| Compound | Symmetry | System | Method | Remark | Result |
|---|---|---|---|---|---|
| MgO | Fm-3m | In on Mg's site, charge +1 | HSE06 | - | distance from In to O (the 6 nearest O) 2.14 Å; stretching force constant between In and O (the 6 nearest O) 6.5 eV/Å² |
| bare Mo(110) | - | N atom (bonded to C and N, and to 2 Mo of the surface) of intact adsorbed benzotriazole, coverage 0.89 per nm² | PBEsol ΔSCF on r2SCAN+rVV10 geometries | not checked against measurements | core-level N 1s binding-energy shift (relative to N bonded to N and C in gaseous benzotriazole, after adding the adsorbate-free surface's work function) -0.90 eV |
| amorphous In-Zn-O with In:Zn = 5:1 | - | O atom (bonded to 2 In and 2 Zn; 3.62 Å from the defect) at interstitial H (charge +1; as a hydroxyl; nearest metals In at 2.4 Å, Zn at 2.5 Å, In at 2.6 Å, Zn at 2.9 Å and In at 3.2 Å) | r²SCAN | not checked against measurements; a learned potential made the glass; without the cell's charged background, about 0.2 eV higher per unit of positive charge; with the core hole its sign may differ | initial-state O 1s binding-energy shift (relative to its element's mean in the defect-free film) 0.37 eV; initial-state O 1s binding-energy shift (relative to the same atom without the defect) 0.01 eV |
| gaseous V(NEtMe)3 | - | name: tris(ethylmethylamido)vanadium | ωB97M-V//ωB97X-D3(BJ) | the singlet is spin-contaminated, so the true gap is probably about twice this | electronic energy of the singlet relative to the triplet 0.46 eV |
| amorphous In2O3 | - | In atom (with a share of the trapped electrons; neighbours O at 2.07, 2.13, 2.14 and 2.40 Å; nearest metal In at 2.85 Å; 2.9 Å from the defect) at interstitial H (charge -1; as a hydroxyl; nearest metals In at 2.7 Å, In at 2.8 Å, In at 2.9 Å, In at 3.0 Å and In at 3.1 Å) | HSE06 ΔSCF on r2SCAN geometries | not checked against measurements; a learned potential made the glass; it may ionize in a larger cell; metals trap two of the electrons, and in HSE06 such forms are almost never as stable as charge +1; without the cell's charged background, about 0.2 eV higher per unit of positive charge | core-level In 3d binding-energy shift (relative to its element's mean in the defect-free film) -0.35 eV |
| fluorite CaF₂ | - | Ta at an interstitial site | HSE06 | a lower state may be missing; spin-orbit coupling matters here, and is left out; less sure for a partly filled d or f shell; the host's gap may be too narrow; this method missed its lab check | transition level above valence band (+1/0) 8.34 eV; transition level below conduction band (+1/0) 1.10 eV; transition level above valence band (0/-1) 8.59 eV; transition level below conduction band (0/-1) 0.86 eV |
| Os grown pseudomorphically on Pt(100) | - | - | rev-vdW-DF2 | the same calculation in r2SCAN+rVV10 missed its lab check on wetting | energy per atom to add monolayer 1 from the unstrained bulk metal (negative if it wets) 1.24 eV; energy per atom to add monolayer 2 from the unstrained bulk metal -0.26 eV; energy per atom to add monolayer 3 from the unstrained bulk metal 0.45 eV; change in surface energy from the first monolayer, against the bulk metal 2.53 J/m²; binding energy per atom of the first monolayer against free atoms (positive if bound) 7.48 eV; energy per atom to bury the first monolayer under the substrate's top layer -1.11 eV |
| α-PbO2-type TiO2 with 4 Ta for Ti and 1 Ti vacancy in 16 formula units | - | lowest arrangement found, stress-free | r2SCAN+rVV10 | this method missed its lab check; the rutile cell can't hold a distortion that may lower it; these methods wrongly put other TiO2 phases below rutile; the α-PbO2-type cell's phonons weren't tested | energy relative to the rutile phase -10.9 meV per formula unit |
| YAG (Y3Al5O12) | Ia-3d | interstitial Cl | r²SCAN | the guest may have taken a host atom's site; this charge state isn't settled | distance from the Cl atom to its nearest neighbour, Al (charge -1) 2.21 Å |
| single Ir adatom on a pseudomorphic monolayer Ir film on Ru(0001) | - | - | transition-state theory on RPBE with r2SCAN+rVV10's prefactor | not checked against measurements; the added element's arrangement is assumed | rate per path of hopping in the easiest direction (25 °C) 2.5e+06 s⁻¹; rate per path of hopping in the easiest direction (100 °C) 4e+07 s⁻¹; rate per path of hopping in the easiest direction (250 °C) 9.4e+08 s⁻¹; rate per path of hopping in the easiest direction (400 °C) 5.4e+09 s⁻¹ |
| one extra H2O molecule (intact or dissociated into two OH groups) in low-density a-InGaZnO₄ (4.75 g/cm³) | - | at a site beside a void where it rests at charge 0 as two hydroxyls, with O bonded to Zn at 2.00 Å, In at 2.30 Å, In at 2.51 Å, and O bonded to Zn at 2.01 Å, In at 2.19 Å | r²SCAN | a learned potential made the glass; not checked against measurements, and a related check on crystals missed; one site in one model | energy as two hydroxyls less that as the whole molecule -0.20 eV |
| 2H-AlN | - | N on the Al site, charge +3, spin 1/2, about Cs symmetry, nucleus: Al with 4 N at 1.88 to 1.91 Å, 4.77 Å from the atom with the most spin, mean of 2 alike | r2SCAN on HSE06 geometries | - | net spin on the atom (in its Voronoi cell) 0.001 electrons |
| bcc W | - | pair made of a Co substitutional and the vacancy, in the lowest form on its migration path | RPBE | the same calculation in PBEsol missed its lab check | lowest principal value of the elastic dipole (positive if it expands the crystal) -16.6 eV; middle principal value of the elastic dipole (positive if it expands the crystal) -16.6 eV; highest principal value of the elastic dipole (positive if it expands the crystal) -16.3 eV |
| V_O+H complex in a-GaZnO with Ga:Zn = 1:5 | - | mean over 3 sites with 2 Ga + 1 Zn around the site, Fermi level at the conduction band minimum, against ½O2 and ½H2 | HSE06 | a learned potential made the glass; not checked against measurements; some of its traps are shallow in r2SCAN, and may ionise in a larger cell | formation energy (charge -1) 4.67 eV |
| SiOCH, modeled as methylated amorphous SiO₂ with 2.8 Si-CH₃ and 1.4 OH per nm² | - | reaction O-H* + SiH(NMe2)3 → O-Si(NMe2)3* + H2 (SiH(NMe2)3 = tris(dimethylamino)silane), 1.45 nm² cell | ωB97M-V//r2SCAN+rVV10 | not checked against measurements; one patch of a glass that a learned potential made; the slab may have a lower form | reaction energy (from the separated reactants to the adsorbed products) -1.92 eV; reaction energy (from the separated reactants to the separated products) -1.81 eV; desorption energy of the gaseous product 0.11 eV |
| Si substituting for Co at the coincidence interface of B20 CoSi(001) with Ta-terminated WC-type TaN(0001) | - | substituting on the most compressed Co site, one antisite atom per 1.54 nm², matched at 8:21 surface cells, rotated by 0°, TaN strained by -0.5% and -1.5% | r²SCAN | not checked against measurements; an idealized interface, with no sites tried inside the TaN; the host has moments that may be an artifact; the interface was relaxed in a higher electronic state | segregation energy from a substitutional site in bulk CoSi (negative if bound) -0.60 eV |
| free-standing (001)-cut slab of Pbca TiO₂ (brookite) containing 6 layers of metal atoms | - | indexed on a 9.2 × 5.4 × 5.1 Å cell, in-plane lattice relaxed, with areas as cut, bare | r2SCAN+rVV10 | not checked against measurements; these methods wrongly put other TiO2 phases below rutile | energy relative to the bulk rutile (P42/mnm) phase 347.1 meV per cation; energy of the crystal that it was cut from relative to the bulk rutile (P42/mnm) phase -15.8 meV per cation |
| wurtzite GaN | P63mc | Ga on N's site, charge 0, spin 1, about C3v symmetry, nucleus: N with 4 Ga at 1.91 to 1.96 Å, 3.28 Å from the atom with the most spin, mean of 3 alike | HSE06 | - | principal ¹⁴N hyperfine value (smallest in size) 0.60 MHz; principal ¹⁴N hyperfine value (middle in size) 0.68 MHz; principal ¹⁴N hyperfine value (largest in size) 1.72 MHz; core-polarization part of the isotropic ¹⁴N hyperfine coupling -0.29 MHz |
| beta-Si₃N₄ | P6₃/m, hexagonal | pair made of O substituting for N and the Si vacancy, in its lowest form at each charge | HSE06 | not checked against measurements | relaxation volume (charge -3, Fermi level at the valence band top) 4.2 Å³; relaxation volume (charge -3, Fermi level at the conduction band bottom) -2.4 Å³; slope of the formation energy with tensile biaxial strain in the (001) plane (charge -3, Fermi level at the valence band top) -44 meV/%; slope of the formation energy with tensile strain under uniaxial stress along [100] (charge -3, Fermi level at the valence band top, minimum over orientations) -75 meV/%; slope of the formation energy with tensile strain under uniaxial stress along [100] (charge -3, Fermi level at the valence band top, maximum over orientations) 48 meV/% |
| dissociative electron attachment to gas-phase PCl₂(SH) yielding Cl⁻ and PCl(SH) | - | - | r2SCAN-D4//ωB97X-D3(BJ) | not checked against measurements | thermochemical threshold energy at 0 K -0.37 eV |
| gas-phase dissociative ionization e⁻ + Si(OMe)2(OEt) → Si(OMe)2 + OEt⁺ (rearranged) + 2 e⁻ | - | - | ωB97M-V//ωB97X-D3(BJ) | not checked against measurements | thermochemical threshold energy at 0 K 8.86 eV |
| lanthanum-doped wurtzite Al₀.₇₅Sc₀.₂₅N (12.5% of cation sites) | - | stress-free, one quasi-random Al30Sc12La6N48 cell, single domain | HSE06 | not checked against measurements | elastic constant C11 243 GPa; elastic constant C12 130 GPa; elastic constant C13 116 GPa; elastic constant C33 217 GPa; elastic constant C44 79 GPa |
| pristine TiN(100) | - | reaction [C6H6N]* + MoCp2H2 → H* + [C6H6N]MoH(C5H5)2 (MoCp2H2 = bis(cyclopentadienyl)dihydridomolybdenum) at a full inhibitor layer of aniline (bound by aniline → C6H6N* + ½ H2; 4.5 per nm²), 1.78 nm² cell, gas at 10 Pa | transition-state theory on rev-vdW-DF2//r2SCAN+rVV10 | not checked against measurements; from a constrained structure, not a true saddle; its electronic state is in doubt; the final products' energy is unknown; with estimated vibrations | log10 of the net rate per site in s⁻¹, ignoring competing reactions (150 °C) -56.8; log10 of the net rate per site in s⁻¹, ignoring competing reactions (250 °C) -46.2; log10 of the net rate per site in s⁻¹, ignoring competing reactions (350 °C) -38.9 |
| indium-doped wurtzite AlN (8.33% of cation sites) | - | (0001) film at +2% biaxial strain, one quasi-random Al44In4N48 cell | r2SCAN+rVV10 | not checked against measurements | lattice constant a 3.201 Å; lattice constant c 4.975 Å |